## gaseous Zr(tBu)(OMe)3, name: (tert-butyl)trimethoxozirconium
ωB97M-V//ωB97X-D3(BJ) results
remark: the ion is at best metastable
Zr 4d AO contribution to the excess-electron MO (optimized anion): 60 %
Zr 5s AO contribution to the excess-electron MO (optimized anion): 25 %
O 2p AO contribution to the excess-electron MO (optimized anion): 4 %
proportion of the additional electron's orbital in the relaxed negative ion not described by the free atoms' occupied shells: 7 %
√⟨r²⟩ of the excess-electron orbital at the anion's equilibrium structure: 2.1 Å